Calculated properties

Task: estimate the HSE06-D3(BJ)//r²SCAN+rVV10 with a CCSD(T) cluster correction result for the etch step (*CH2)2(*O)SiF + HF(g) + H2O(g) → (*CH2)2SiF2 + *OH + H2O(g) (HF breaking the Si-O back bond, with H2O as the proton's relay; CH2 in place of two of the site's O neighbours) on SiO2(101) surface in the α-cristobalite phase with a silanol number of 4.9 OH/nm² (single silanols) (A_cell = 1.63 nm²) (remark: not checked against measurements).
Answer: co-adsorption energy of both molecules before reaction (negative if bound) -1.21 eV, reaction energy (from the separated reactants to the separated products) 0.05 eV and reaction energy (from the separated reactants to the adsorbed products, before desorption) -0.56 eV

Task: estimate the LAK on r²SCAN geometries result for an O atom (bonded to 5 In; to 3 In without the defect; 3.09 Å from the defect) at interstitial H (charge -1; as a hydroxyl; nearest metals In at 2.4 Å, In at 2.5 Å, In at 2.7 Å, In at 2.9 Å and In at 2.9 Å) in In2O3 with an amorphous structure (remark: such values missed their lab check; a learned potential made the glass; it may ionize in a larger cell; metals trap two of the electrons, and in HSE06 such forms are almost never as stable as charge +1; includes a lasting rearrangement of the glass).
Answer: quadrupole coupling C_Q of ¹⁷O -1.38 MHz